When tetragonal Cr1 Mn5 V4 (P4/mmm) is calculated with r2SCAN, the mean Bader charge on vanadium atoms is 0.57 e, the mean Bader charge on chromium atoms is 0.19 e and the mean Bader charge on manganese atoms is -0.49 e.

We ran r2SCAN on orthorhombic Be2 O7 Si2 Sr1 (Pmn21) and found that its energy spacing of the two uppermost valence bands is 0.00 eV.